First-principles data

aqueous GeH2(OH)-SiH3 + OH⁻ reaction (Ge–Si cleavage, SiGe cluster model), 3 further explicit waters, etchant at 1 mol/L, associative path by r2SCAN-D4/SMD//B3LYP-D4 (remark: this method missed its lab check) → Gibbs energy of the product complex relative to the separated reactants (25 °C) -7.1 kJ/mol
aqueous reaction HOOCCOOH + Ti(OH)3(NHTi(OH)3) → Ti(OH)3(OC(O)(C(O)(OH))) + Ti(OH)3(NH2), undissociated molecules at 1 mol/L in pure water, no explicit solvent by ωB97M-V/C-PCM//B3LYP-D4 (remark: checked against only a few measurements) → Gibbs energy of reaction at 25 °C -82.8 kJ/mol
Rh(CH2CHCH2)(CO)* → Rh(CO)* + CH2CHCH2* over the Si-terminated (011) facet of RhSi (MnP-type structure, b < a < c) by RPBE//rev-vdW-DF2 (remark: this method puts whole depositions too far uphill) → reaction energy (each species adsorbed separately) 0.20 eV
Si(CH3)(OSiH3)3 + HCl → SiCl(CH3)(OSiH3)2 + SiH3(OH) (in water), undissociated molecules at 1 mol/L in pure water, no explicit solvent by PBE0-D3(BJ)/SMD//B3LYP-D4 (remark: checked against only a few measurements) → Gibbs energy of reaction at 25 °C 4.9 kJ/mol
amorphous AlOF, reaction Al(C2H5)* + F* + Zn(C2H5)2(g) → Al(C2H5)2* + ZnF(C2H5)(g) at a top Al atom (originally bonded to 4 F and 2 O), in a rebuilt form of the surface, 1.39 nm² cell by HSE06-D3(BJ)//r2SCAN+rVV10 (remark: not checked against measurements; a state may be metastable; one site of one small amorphous model) → reaction energy of the ligand's uptake 1.59 eV
the aqueous cleavage of the Ge-Si bond of GeH2(OH)-SiH3 (a cluster model of SiGe) by HF2⁻, 3 further explicit waters, etchant at 1 mol/L, direct path with no adduct by DLPNO-CCSD(T)/CBS//B3LYP-D4 plus ωB97M-V/SMD solvation (remark: this method missed its lab check; the change with temperature is unreliable; ωB97M-V's barriers for Ge and SiGe are far above those from measured etch rates) → log10 of the Eyring rate per bond in s⁻¹ (80 °C, 1 mol/L of etchant) -12.3
SiHCl2 adsorbed on the Ni/Si-terminated (111) surface of NiSi at an acetylacetonate precoverage of 1.9 nm⁻², 1.54 nm² cell, acac: acetylacetonate by RPBE//rev-vdW-DF2 (remark: the same calculation in rev-vdW-DF2 missed its lab check on clean surfaces; the clean surface's cell may differ in width) → change in adsorption energy from the clean surface (positive if weaker) 0.40 eV
gas-phase reaction HfCpCl3 + Si(NH2)3 → HfCpCl2 + SiCl(NH2)3, second reactant: a molecular model of a K centre, which is a threefold Si with an unpaired electron; surface modeled: silicon nitride by transition-state theory with Eckart tunneling on PBE0-D3(BJ)//ωB97X-D3(BJ) (remark: not checked against measurements; another of the model's groups binds in the highest saddle, which may lie too low; a far lower saddle may exist; overstated, as the saddle lies below the reactants; strong spin-orbit coupling is left out) → log10 of the rate constant in cm³ molecule⁻¹ s⁻¹ (100 °C, high-pressure limit) -16.6, log10 of the rate constant in cm³ molecule⁻¹ s⁻¹ (200 °C, high-pressure limit) -16.7, log10 of the rate constant in cm³ molecule⁻¹ s⁻¹ (300 °C, high-pressure limit) -16.8, log10 of the rate constant in cm³ molecule⁻¹ s⁻¹ (400 °C, high-pressure limit) -16.8
a-InGaZnO (In:Ga:Zn = 4:2:3), O atom (of a hydroxyl; neighbours In at 2.22 Å (which has 6 O), In at 2.29 Å (6 O), In at 2.36 Å (7 O); H at 0.971 Å; 0.97 Å from the defect) at interstitial H (charge +1; as a hydroxyl; nearest metals In at 2.7 Å, Ga at 2.7 Å, In at 2.8 Å, In at 2.8 Å and Ga at 3.2 Å), 1 eV broadening, energy scale calibrated to ZnO's measured peak by LAK with a full core hole on r2SCAN geometries (remark: not checked against measurements; a learned potential made the glass) → peak cross-section of the O K-edge absorption (1st of 2 peaks) 1.79 Mb, peak cross-section of the O K-edge absorption (2nd of 2 peaks) 0.83 Mb
amorphous SiO2 with 4.1 OH per nm², etch step (*O)2Si(OH)2 + H2O(g) + NH3(g) → (*O)Si(OH)3 + *OH + NH3(g) (H2O breaking the Si-O back bond, with NH3 as the proton's relay; once the site has reacted with 1 H2O), at the Si that starts bonded to O at 1.61, O at 1.63, O at 1.63 and O at 1.63 Å, whose 1.63 Å bond breaks, 1.45 nm² cell by r2SCAN+rVV10 (remark: this method missed its lab check on barriers; a higher saddle may lie on the way; one patch of a glass that a learned potential made; one site of one small amorphous model; the surface is metastable, as it has a lower form) → activation barrier (from the adsorbed state) 1.11 eV, transition-state energy (relative to the separated reactants) -0.53 eV, reverse barrier (from an intermediate) 0.52 eV, overall barrier (largest rise from any state to a later one, desorption included) 1.38 eV
B-doped wurtzite Al0.75Sc0.25N with B on 4.17% of cation sites, stress-free, one quasi-random Al34Sc12B2N48 cell by r²SCAN (remark: the same calculation in r2SCAN+rVV10 missed its lab check) → optical permittivity perpendicular to c 4.84, optical permittivity along c 5.07
wurtzite AlN with Ca on 8.33% of the cation sites and Ti on 8.33% of the cation sites, (0001) film at +1% biaxial strain, one quasi-random Al40Ca4Ti4N48 cell by LDA (remark: the same calculation in r2SCAN+rVV10 missed its lab check) → electromechanical coupling kt² 14.1 %
InGaZnO4 in P2/m, interstitial H next to interstitial O, Ga and Zn ordered in rows, charge 0, spin 1/2, about C1 symmetry, nucleus: Zn with 5 O at 1.96 to 2.05 Å, 2.05 Å from the atom with the most spin by PBEsol on HSE06 geometries (remark: this charge is never the stable one; the isotropic part lacks core polarization) → isotropic ⁶⁷Zn hyperfine coupling a -14.4 MHz, axial ⁶⁷Zn hyperfine coupling b (A∥ = a + 2b) 1.48 MHz
Ga–P bond cleavage in GaCl2(H2O)-PH2 (a cluster model of GaP) by HF in aqueous solution, 3 further explicit waters, etchant at 1 mol/L, an alternative to the lowest path found, a path on which the metal first binds the new group by LC-ωPBE-D3(BJ)/SMD//B3LYP-D4 (remark: this method missed its lab check; the metal has fewer neighbors than in many solids, so may react far more easily than its film; the metal may hold too few waters; ωB97M-V's barriers on metals are below measured ones) → Gibbs energy barrier at 25 °C (largest rise from the reactants or any minimum reached first) 33.6 kJ/mol
Rh(211): cyclo[CCCH2CH2CHCHCH2CH]* → cyclo[CCCH2CH2CCHCH2CH]* + H* by harmonic transition-state theory on optB88-vdW//rev-vdW-DF2 (remark: the same calculation in rev-vdW-DF2 missed its lab check on barriers) → log10 of the forward rate constant in s⁻¹ (200 °C) 6.0, log10 of the forward rate constant in s⁻¹ (300 °C) 7.3, log10 of the forward rate constant in s⁻¹ (400 °C) 8.2, log10 of the backward rate constant in s⁻¹ (300 °C, per site at unit coverages) 8.9
NH2/H-terminated Si(100)-(2×1) (one of each per dimer, all NH2 on the same side of the dimer row), band of the bend of SiH bonded to three Si (2 modes per cell) at the reacting site before the step N-H* + SiMe3(NMe2) → N-SiMe3* + HNMe2, 1.2 nm² cell by GGA-PBEsol (remark: not checked against measurements) → infrared intensity (per cell, field normal to the surface) 0.3 km/mol
beta-Ga2O3 in C2/m, N on O's site next to a vacancy of Ga, charge +3, spin 1/2, on the Ga site with 4 O at a mean 1.84 Å and the O site with 3 Ga at a mean 1.91 Å, about Cs symmetry, nucleus: Ga with 4 O at 1.83 to 1.86 Å, 5.49 Å from the atom with the most spin by r2SCAN on HSE06 geometries → quadrupole coupling eQVzz/h of ⁶⁹Ga 17.5 MHz, net spin on the atom (in its Voronoi cell) 0.001 electrons
MoCl2(ads) → MoCl(ads) + Cl(ads) on the Mo(110) surface by RPBE//rev-vdW-DF2 → activation barrier from the adsorbed reactant 0.49 eV
4H-SiC (space group P6₃mc) with 1.56% of the Si atoms replaced by B (7.6×10²⁰ cm⁻³), periodic array of neutral dopants, site beside 4 C (hexagonal), at the undoped r2SCAN lattice, site symmetry 3m, no spin-orbit coupling by LAK on r2SCAN geometries (remark: not checked against measurements; another form is close in energy, and other methods may prefer it) → number of free holes per dopant 1
gas-phase ion-pair formation e⁻ + GaF3(OMe2) → GaF3⁻ + Me2O⁺ + e⁻ by PBE0-D3(BJ)//ωB97X-D3(BJ) (remark: not checked against measurements) → thermochemical threshold energy at 0 K 8.94 eV
gallium zinc oxide (amorphous, 5 Ga per 1 Zn), Zn atom (bonded to 4 O at 1.90 to 2.10 Å), defect-free, quenched sample 1 by r²SCAN (remark: such values missed their lab check; a learned potential made the glass) → quadrupole coupling C_Q of ⁶⁷Zn 27.2 MHz, field-gradient asymmetry η 0.41
H2O2 adsorbed on Ir(111) by detailed balance with unit sticking on r2SCAN+rVV10//rev-vdW-DF2 (remark: the same calculation in rev-vdW-DF2 missed its lab check on binding energies) → log10 of the desorption rate constant in s⁻¹ (200 °C) 7.1, log10 of the desorption rate constant in s⁻¹ (300 °C) 8.6, log10 of the desorption rate constant in s⁻¹ (400 °C) 9.5
reaction Sc(N(CH3)2)3* → Sc(N(CH3)2)2* + N(CH3)2* on Al/Sc-terminated Al3Sc(111) by harmonic transition-state theory on optB88-vdW//rev-vdW-DF2 (remark: the same calculation in rev-vdW-DF2 missed its lab check on barriers) → log10 of the forward rate constant in s⁻¹ (200 °C) 5.2, log10 of the forward rate constant in s⁻¹ (300 °C) 6.6, log10 of the forward rate constant in s⁻¹ (400 °C) 7.7, log10 of the backward rate constant in s⁻¹ (300 °C, per site at unit coverages) 8.9, log10 of the reaction probability per collision from the gas (300 °C) 0.0
gallium zinc oxide (amorphous, 1 Ga per 1 Zn), O atom (bonded to 4 Zn; 3.90 Å from the defect) at interstitial H (charge -1; as H on metal; nearest metals Zn at 1.7 Å, Zn at 1.9 Å, Ga at 2.4 Å, Ga at 3.2 Å and Zn at 3.3 Å) by r²SCAN (remark: such values missed their lab check; a learned potential made the glass; usually not the lowest form at this charge) → quadrupole coupling C_Q of ¹⁷O 1.41 MHz, field-gradient asymmetry η 0.70
gas-phase reaction ReI5 → ReI4 + I by ωB97M-V//PBE0-D3(BJ) (remark: unsure, as CCSD(T) disagrees; a ground state's spin is unsure) → bond dissociation enthalpy at 298 K 104.4 kJ/mol, Gibbs energy of reaction at 298 K and 1 bar 61 kJ/mol, Gibbs energy of reaction at 500 K and 1 bar 30 kJ/mol, Gibbs energy of reaction at 700 K and 1 bar 0.0 kJ/mol
gas-phase DI channel e⁻ + HfCl2I → 2e⁻ + HfCl2⁺ + I by r2SCAN-D4//ωB97X-D3(BJ) (remark: not checked against measurements) → thermochemical threshold energy at 0 K 11.23 eV
an isolated pair of neutral Zr and Ru atoms, lowest electronic state found, relative to the separate atoms by scalar-relativistic PBE0 (remark: not checked against measurements) → interaction energy (0.7 Å apart) 857.7 eV, interaction energy (0.8 Å apart) 513.6 eV, interaction energy (0.9 Å apart) 302.1 eV, interaction energy (1 Å apart) 177.3 eV, interaction energy (1.1 Å apart) 103.9 eV, interaction energy (1.2 Å apart) 59.92 eV
cubic Al in Fm-3m, cubic, under a constant hydrostatic pressure of 8 GPa, in tension along [100], other stresses relaxed, stress and strain counted from the hydrostatic state by r²SCAN → transverse strain (along [010], at 15% tensile strain) -3.2 %
gallium zinc oxide (amorphous, 1 Ga per 5 Zn), O atom (bonded to 1 Ga and 2 Zn; 3.58 Å from the defect) at an O vacancy holding one H (charge +1; as H on metal; the missing O was bonded to 2 Ga and 1 Zn; nearest metals Ga at 1.7 Å, Zn at 1.8 Å, Ga at 3.0 Å, Zn at 3.5 Å and Zn at 3.5 Å) by HSE06 on r2SCAN geometries (remark: such values missed their lab check; a learned potential made the glass; includes a lasting rearrangement of the glass) → quadrupole coupling C_Q of ¹⁷O 4.76 MHz
γ-TiAl in P4/mmm, averaged over orientations, single crystal with fully diffuse surfaces by RPBE + a Boltzmann size-effect model (remark: not checked against measurements; its bulk resistivity comes from a calculation that missed its lab check) → thin-film resistivity at 295 K (5 nm thick) 30.1 μΩ cm, thin-film resistivity at 295 K (10 nm thick) 25.2 μΩ cm, thin-film resistivity at 295 K (20 nm thick) 22.7 μΩ cm, thin-film resistivity at 295 K (50 nm thick) 21.3 μΩ cm
antiparallel bilayer of InSe in AbbA AccA stacking, sites lettered from the bottom, anions in capitals by HSE06-D3(BJ) on r2SCAN+rVV10 geometries (remark: not checked against measurements; sensitive to the layer spacing, which this method didn't relax) → energy relative to AbbA BaaB stacking 129.90 meV per unit cell
gas-phase reaction YBr3 → YBr2 + Br by a collision-limit estimate on PBE0-D3(BJ) (remark: not checked against measurements) → log10 of an upper bound on the high-pressure rate constant in s⁻¹ (200 °C) -32.2, log10 of an upper bound on the high-pressure rate constant in s⁻¹ (300 °C) -23.6, log10 of an upper bound on the high-pressure rate constant in s⁻¹ (400 °C) -17.5